Calculated properties

PBEsol gives the (100) surface of ScBS3 [I-4m2] (3.4 Å film) an ionisation energy of 5.69 eV.